Simulation summary

monoclinic Zr$_{2}$NiAl$_{2}$ in #15 by r²SCAN => states at the Fermi level 0.87 per eV per atom
triclinic Ba$_{3}$Sr(C$_{2}$O$_{4}$)$_{4}$ in #1 by r²SCAN => field gradient Vzz (Sr) 1.92 ×10²¹ V/m², field gradient's asymmetry (Sr) 0.25, quadrupole coupling size (Sr) 14.2 MHz, highest NQR line (Sr) 2.35 MHz
hexagonal Sc$_{3}$Ag$_{4}$Ge$_{2}$ in #189 by r²SCAN => interband ε2 (0.5 eV) 21, interband ε2 (0.75 eV) 25, interband ε2 (1 eV) 18, interband ε2 (1.25 eV) 15, interband ε2 (1.5 eV) 19, interband ε2 (2 eV) 21
CuGa2AsSe2 in I-4m2 by r²SCAN => bulk over shear modulus 1.95, longitudinal sound speed 4.66 km/s, transverse sound speed 2.57 km/s, mean sound speed 2.87 km/s, Debye temperature 304 K, minimum lattice thermal conductivity 0.69 W/(m K)